formula, symmetry, theory, volume [Å³/atom]
Ca3C3Se, P3m1, r2SCAN, 20.7